r2SCAN ΔSCF on r2SCAN+rVV10 geometries predicts that a surface Ir atom (bonded to 9 Ir, and to C of the adsorbate; 0.1 Å above the adsorbate-free surface's top heavy atom; one of 2 alike) beside intact adsorbed RuCp2 on pristine iridium (111) substrate (surface concentration Γ = 0.98 nm⁻²) (remark: its lab check passed, but had no case like this; partly dissociated, with a bond stretched by over 18%; at best metastable, as a reacted form is lower) has a binding energy of the Ir 4f7/2 photoemission line (zero at the Fermi level, calibrated using one measured line) of 60.52 eV, an Ir 4f7/2 CLS relative to the substrate component of -0.29 eV, an Ir 4f7/2 XPS shift due to initial-state effects, measured from the substrate's own peak of -0.41 eV and an Ir 4f7/2 final-state shift vs. the substrate line of 0.12 eV.